First-principles data

With r2SCAN+SOC, we obtain for trigonal Ag3HfRh8 (No. 156) a cell volume per atom of 15.7 Å3/atom.
With r²SCAN, we obtain for rhombohedral V3Cr4 (No. 148) (-0.5% [0001] uniaxial strain) a cell volume per atom of 12.0 Å3/atom.
With PET-OMat-S (machine-learned potential), we obtain for Tm2PdPtP2 (P-4m2) a cell volume per atom of 20.1 Å3/atom.
Calculations on tetragonal In4MnPd5 (No. 123) with r²SCAN (remark: not the ground state) yield a cell volume per atom of 17.0 Å3/atom.
With HSE, we obtain for monoclinic Zr2Ir2Cu (No. 15) (remark: doubtful: it relaxed to a cell whose proportions differ from the given one's by over 8%) a cell volume per atom of 17.3 Å3/atom.
With DFT-LDA, we obtain for tetragonal FeCo5Cd2 (No. 139) a cell volume per atom of 12.1 Å3/atom.
With SevenNet-0 (machine-learned potential), we obtain for Zn3HgSe4 (Pmm2) (Pm order) a cell volume per atom of 25.3 Å3/atom.
With GGA-PBEsol, we obtain for trigonal CsCdCoH6 (No. 149) (at 12 GPa) a cell volume per atom of 10.6 Å3/atom.